FeGaI6 (Cm, No. 8); r2SCAN+D3(BJ); V/N: 43.5 A^3/atom